Calculated properties

Pt6Pd4Si5 in C2, Ir substituting for Pt (site 5 of 6), 1 in 12 by r2SCAN → density of states within about 0.4 eV of the Fermi level 0.359 states/eV per atom
La5Ru2Zn in Fmmm by r2SCAN → density of states within about 0.4 eV of the Fermi level 0.925 states/eV per atom
(100) intermetallic V$_4$Ru$_4$Ni$_5$ surface in I4/m, 9.2 Å thick film by PBEsol → density of states within about 0.2 eV of the Fermi level 0.982 states/eV per atom
ordered AgGaS$_{0.5}$Se$_{1.5}$ in P1 by MGGAC → density of states within about 0.4 eV of the Fermi level 0.101 states/eV per atom
CoPdNi3 in Cm, (010) surface, 6.4 Å film by HSE06 → theoretical band gap 0.0 eV
intermetallic Y$_2$Pt$_3$Cu in P6$_3$/mmc, substitutional zirconium impurity at the yttrium site, site fraction 1/12 by HSE06 → density of states within about 0.4 eV of the Fermi level 0.333 states/eV per atom
hafnium manganese nitride Hf$_3$MnN in Cmcm, neutral manganese vacancy, 30-atom cell, chemical potentials of the pure elements by r²SCAN+rVV10 (remark: doubtful: a missing or small moment may come from starting with too little spin, or none) → formation energy 1.0 eV
(110) intermetallic MgScNi surface in P4/mmm, 9.0 Å thick film by r2SCAN → surface energy 1.2 J/m2